Calculated properties

At the the study of adsorption in HSE06 (starting from r2SCAN's structures) level, the (103) surface of Ru2SiB2 (I4/mmm) shows an adsorption energy of H by HSE06 of -0.769 eV. According to the study of adsorption in HSE06 (starting from r2SCAN's structures), the (131) surface of TiNb2C3 (C2/m) has an adsorption energy of H by HSE06 of 0.045 eV.